Ba2SbSnP in P21/m, no. 11, (010) facet, 9.2 Å film by HSEsol -> conduction band minimum below the vacuum level 2.52 eV